Q: What does r2SCAN meta-GGA give for the (10-11) rhombohedral Al<sub>2</sub>VTi<sub>4</sub>CN<sub>2</sub> surface (R3m, #160)?
A: The surface energy is 2.18 J/m².

Task: estimate the HSE06 hybrid DFT result for orthorhombic BaO<sub>3</sub> (Aea2, #41).
Answer: theoretical band gap 4.29 eV

Q: What does r2SCAN meta-GGA give for tetragonal CuMnBaAs<sub>2</sub> (I-4m2, #119)?
A: The energy of the cheapest swap of two unlike atoms is 0.27 eV.

Task: estimate the r2SCAN meta-GGA result for the (001) tetragonal NbTa<sub>4</sub>C<sub>4</sub> surface (I4/m, #87) (remark: on (001), with the saddle 0.12 eV below the gas).
Answer: barrier to splitting gaseous H2O in r2SCAN 0.00 eV

Q: What does r²SCAN+rVV10 give for In<sub>2</sub>Te<sub>5</sub>(II)?
A: The density is 5.89 g/cm³, the energy above competing phases is -6 meV/atom and the cohesive energy is 2.85 eV/atom.

Task: estimate the r²SCANh result for Ag40TiSi7O32 (Cm).
Answer: theoretical band gap 1.58 eV

Task: estimate the r2SCAN meta-GGA result for tetragonal Y<sub>2</sub>Ge<sub>2</sub>O<sub>7</sub>.
Answer: formation energy -2.85 eV per atom

Task: estimate the r2SCAN meta-GGA result for cubic Ge<sub>6</sub>SiO<sub>8</sub> (F-43m, #216).
Answer: shear modulus 24 GPa and Young's modulus 61 GPa